Calculated properties

According to ωB97X-D3(BJ), CoCl2(g) + (CH3)3CNH2(g) → Co((CH3)3CNH)Cl(g) + HCl(g) has a d(Co–N) of the new bond in the first product of 1.80 Å, a Mayer bond order between the newly bonded Co and N atoms in the first product of 1.04, a Co Hirshfeld charge (first product) of 0.41 e, a r(H–Cl) for the bond formed in the second product of 1.28 Å and a H–Cl Mayer bond order in the second product (new bond) of 0.99.